Computed values

LaOBr [P4/nmm] was studied in DD-r2SCANH with spin-orbit coupling, where its E_g^dir − E_g (DD-r2SCANH) equals 0.00 eV.

monoclinic Al3SiP2ON7 [Pm] was studied in DD-r2SCANH, where its E_g^dir − E_g (DD-r2SCANH) equals 0.00 eV.

Within DD-r2SCANH, orthorhombic Sc2O3 [Amm2] is found to have an E_g^dir − E_g (DD-r2SCANH) of 0.00 eV.

BP [P63mc] was studied in DD-r2SCANH, where its E_g^dir − E_g (DD-r2SCANH) equals 1.75 eV.

Within DD-r2SCANH with spin-orbit coupling, tetragonal NaZnP [P4/nmm] is found to have an E_g^dir − E_g (DD-r2SCANH) of 0.00 eV.

Within DD-r2SCANH, r-BN [R3m] is found to have an E_g^dir − E_g (DD-r2SCANH) of 0.67 eV.

Within DD-r2SCANH with spin-orbit coupling, trigonal LiZnInAsP [P3m1] is found to have an E_g^dir − E_g (DD-r2SCANH) of 0.00 eV.

Within DD-r2SCANH with spin-orbit coupling, orthorhombic Ba(IO3)2 [Pbcn] is found to have an E_g^dir − E_g (DD-r2SCANH) of 0.12 eV.

Within DD-r2SCANH with spin-orbit coupling, trigonal InGa2P3 [P3m1] is found to have an E_g^dir − E_g (DD-r2SCANH) of 0.00 eV.

cubic BaZrO3 [Pm-3m] was studied in DD-r2SCANH with spin-orbit coupling, where its E_g^dir − E_g (DD-r2SCANH) equals 0.22 eV.

delafossite-type CuTaN2 was studied in DD-r2SCANH with spin-orbit coupling, where its E_g^dir − E_g (DD-r2SCANH) equals 0.26 eV.

rhombohedral PbCd(BO3)2 [R-3] was studied in DD-r2SCANH with spin-orbit coupling, where its E_g^dir − E_g (DD-r2SCANH) equals 0.53 eV.

orthorhombic OsSi2 [Cmce] was studied in DD-r2SCANH with spin-orbit coupling, where its E_g^dir − E_g (DD-r2SCANH) equals 0.14 eV.

Within DD-r2SCANH with spin-orbit coupling, tetragonal HgBe3Te4 [I-42m] is found to have an E_g^dir − E_g (DD-r2SCANH) of 0.41 eV.

Within DD-r2SCANH with spin-orbit coupling, cubic LuOF [F-43m] is found to have an E_g^dir − E_g (DD-r2SCANH) of 0.24 eV.

Within DD-r2SCANH with spin-orbit coupling, triclinic Cs2Al2OSe3 [P-1] is found to have an E_g^dir − E_g (DD-r2SCANH) of 0.00 eV.

Within DD-r2SCANH with spin-orbit coupling, Hf(CN2)2 [C2/c] is found to have an E_g^dir − E_g (DD-r2SCANH) of 0.41 eV.

Within DD-r2SCANH with spin-orbit coupling, Cu2BeO2 [I4/mmm] is found to have an E_g^dir − E_g (DD-r2SCANH) of 0.45 eV.

Within DD-r2SCANH with spin-orbit coupling, cubic CdSc2O4 [Fd-3m] is found to have an E_g^dir − E_g (DD-r2SCANH) of 0.00 eV.

α-NaVO3 was studied in DD-r2SCANH, where its E_g^dir − E_g (DD-r2SCANH) equals 0.03 eV.

monoclinic ordered Hf0.25Ti0.75O2 [P2] was studied in DD-r2SCANH with spin-orbit coupling, where its E_g^dir − E_g (DD-r2SCANH) equals 0.00 eV.

Within DD-r2SCANH with spin-orbit coupling, monoclinic ordered Hf0.5Zr0.5S3 [Pm] is found to have an E_g^dir − E_g (DD-r2SCANH) of 0.07 eV.

CsGaBr4 [Pnma] was studied in DD-r2SCANH with spin-orbit coupling, where its E_g^dir − E_g (DD-r2SCANH) equals 0.00 eV.

monoclinic FeSeS [P21/c] was studied in DD-r2SCANH with spin-orbit coupling, where its E_g^dir − E_g (DD-r2SCANH) equals 0.45 eV.

orthorhombic InGe2P [Pmn21] was studied in DD-r2SCANH with spin-orbit coupling, where its E_g^dir − E_g (DD-r2SCANH) equals 0.00 eV.

tetragonal Cs2HgSnTe4 [I-42m] was studied in DD-r2SCANH with spin-orbit coupling, where its E_g^dir − E_g (DD-r2SCANH) equals 0.69 eV.

Within DD-r2SCANH with spin-orbit coupling, BeGa2O4 [I-42d] is found to have an E_g^dir − E_g (DD-r2SCANH) of 0.00 eV.

orthorhombic NbAsO4 [Pna21] was studied in DD-r2SCANH with spin-orbit coupling, where its E_g^dir − E_g (DD-r2SCANH) equals 0.05 eV.

Within DD-r2SCANH with spin-orbit coupling, HgVO3 [P-1] is found to have an E_g^dir − E_g (DD-r2SCANH) of 0.18 eV.

Within DD-r2SCANH with spin-orbit coupling, Cs4Fe3AuAl3H18 [P-1] is found to have an E_g^dir − E_g (DD-r2SCANH) of 0.06 eV.

Ca2CrRe2O12 [Pba2] was studied in DD-r2SCANH with spin-orbit coupling, where its E_g^dir − E_g (DD-r2SCANH) equals 0.00 eV.

trigonal LiYCd2Te4 [P3m1] was studied in DD-r2SCANH with spin-orbit coupling, where its E_g^dir − E_g (DD-r2SCANH) equals 0.67 eV.